Simulation summary

- Mg3ZnSe4 [Cmmm]: SevenNet-0 (machine-learned potential) volume per atom 20.6 A^3/atom